Simulation summary

compound & space group & theory & lattice constant a [Å] & lattice constant b [Å] & lattice constant c [Å] \\
\hline
Hf$_{3}$MoFe$_{8}$ & Cm & DFT-PBEsol & 8.329 & 4.809 & 8.342 \\